Computed values

We ran B2GP-PLYP-D3(BJ)//ωB97X-D3(BJ) on the gas-phase dissociative ionization e⁻ + WO2Me → WO2 + CH3⁺ + 2 e⁻ (remark: not checked against measurements) and found that its thermochemical threshold at 0 K is 13.17 eV.